Q: What does the Bethe-Salpeter equation (on r2SCAN's bands) give for K2PtTe2 in Immm (gap: HSE06)?
A: The lowest singlet exciton binding energy from the Bethe–Salpeter equation is 0.413 eV and the energy offset ΔE of the lowest optically bright exciton from the lowest singlet state is 395 meV.

Task: estimate the PBEsol result for TiSi in Cmcm.
Answer: ω_log 29.2 meV and product λ⟨ω²⟩ of EPC constant and mean square phonon frequency 162 meV²

Q: What does r2SCAN give for SrRhGeH in P4/nmm?
A: The r2SCAN resistivity of a square wire of width 8 nm at room temperature is 47.9 μΩ cm.

Q: What does PBEsol give for HfZr3Sb2 in P-4m2?
A: The crystallographic density D_x is 8.83 g/cm³ and the DOS at the Fermi level is 0.62 per eV per atom.